{"formula": "trigonal MoW3S5Te3", "sg": "P3m1", "xc": "HSE06", "theoretical ε(lowest unoccupied) − ε(highest occupied) [eV]": 0.043}
{"formula": "monoclinic strontium calcium molybdenum oxide (Sr2CaMoO6)", "sg": "P21/c", "case": "K_Sr center, 1 in every 8 substituted", "xc": "HSE06", "theoretical ε(lowest unoccupied) − ε(highest occupied) [eV]": 2.164, "net spin magnetization integrated over the cell [μB]": 1, "maximum spin magnetic moment on a single atom [μB]": 0.624}